Calculations on an O atom (bonded to 4 In; 3.00 Å from the defect) at an O vacancy holding one H (charge -1; as H on metal; the missing O was bonded to 3 In; nearest metals In at 1.9 Å, In at 2.0 Å, In at 3.4 Å, In at 3.5 Å and Zn at 3.5 Å) in amorphous InZnO_x (In/Zn = 5/1) with LAK on r2SCAN geometries (remark: such values missed their lab check; a learned potential made the glass; it may ionize in a larger cell; metals trap two of the electrons, and in HSE06 such forms are almost never as stable as charge +1) yield an oxygen-17 quadrupolar coupling C_Q of -2.40 MHz.
Calculations on a Zn atom (bonded to 4 O; to 5 O without the defect; 2.15 Å from the defect) at an O vacancy (charge +2; the missing O was bonded to 2 Ga and 2 Zn; nearest metals Ga at 1.8 Å, Ga at 2.0 Å, Zn at 2.1 Å, Zn at 2.6 Å and Zn at 3.4 Å) in amorphous GaZnO_x (Ga/Zn = 1/1) with r²SCAN (remark: not checked against measurements; a learned potential made the glass; without the cell's charged background, about 0.2 eV higher per unit of positive charge; with the core hole its sign may differ) yield a ΔE$_{B}$(Zn 1s, initial state) with respect to the pristine-film Zn average of 0.33 eV and a defect-induced initial-state shift in the Zn 1s binding energy of the same atom of 0.41 eV.
Calculations on a Zn atom (bonded to 4 O; 3.14 Å from the defect) at interstitial H (charge -1; as a hydroxyl; nearest metals Zn at 2.4 Å, Zn at 2.6 Å, Zn at 2.6 Å, Zn at 2.6 Å and Zn at 2.7 Å) in amorphous Ga-Zn oxide (Ga:Zn = 1:2) with HSE06 on r2SCAN geometries (remark: such values missed their lab check; a learned potential made the glass; metals trap two of the electrons, and in HSE06 such forms are almost never as stable as charge +1; includes a lasting rearrangement of the glass) yield a ⁶⁷Zn quadrupole coupling C_Q (eQV_zz/h) of 18.9 MHz.
With PBEsol ΔSCF on r2SCAN+rVV10 geometries, we obtain for an N atom (in a molecule with no bond to the surface; bonded to 2 H and Si; accepting an H bond from O, donating an H bond to O) of intact adsorbed SiMe3(NH2) on α-cristobalite SiO$_{2}$(101) with 4.9 Q³ silanols/nm² (adsorption density 0.61 nm⁻²) (remark: not checked against measurements) a core-level N 1s binding-energy shift (relative to N bonded to 2 H and Si in gaseous SiMe3(NH2)) of 0.25 eV.